Simulation summary

compound	space group	theory	average volume per atom [Å³ per atom]
Ca6ZrO8	Fm-3m	r2SCAN+rVV10	14.3